* S-doped anatase TiO2 (1 S replacing O per 16 f.u.), stress-free, space group P1, the ideal anatase cell's axes a ≤ b: PBEsol on r2SCAN+rVV10 geometries (remark: not checked against measurements; functionals give different space groups) mean Born effective charge Z*aa of Ti 6.32 e, mean Born effective charge Z*bb of Ti 6.39 e, average Born effective charge of Ti along the c axis 5.69 e, mean Born effective charge Z*aa of O -3.25 e, mean Born effective charge Z*bb of O -3.18 e, average Born effective charge of O along the c axis -2.89 e
* perovskite-type CaTiO3 in which strontium replaces 2 of the calcium atoms and zirconium replaces 2 of the titanium atoms in 8 formula units, Cc structure, single quasi-random supercell, no applied stress, pseudo-cubic axes a, b, c from shortest to longest: PBEsol on r2SCAN+rVV10 geometries (remark: not checked against measurements) mean Born effective charge Z*aa of Ti 6.35 e, mean Born effective charge Z*bb of Ti 6.35 e, average Born effective charge of Ti along the c axis 5.55 e, mean Born effective charge Z*aa of Zr 6.35 e, mean Born effective charge Z*bb of Zr 6.35 e, average Born effective charge of Zr along the c axis 5.87 e